First-principles data

HSE06 gives tetragonal Ni6SiSn in P4/mmm a maximum absolute local magnetic moment on Ni (atomic-sphere integration) of 0.83 μB.

r2SCAN gives orthorhombic CoScZr in Cmc21 a net magnetic moment μ of 0.00 μ_B/atom.

r2SCAN predicts that U3Fe2Si7 in Cmmm has a net magnetic moment μ of 0.00 μ_B/atom.

r2SCAN predicts that HfNb in Imma has a L* of 77, a CIELAB a* of 4, a CIELAB yellow-blue coordinate b* of 2 and a colour coordinate C* (CIELAB) of 5.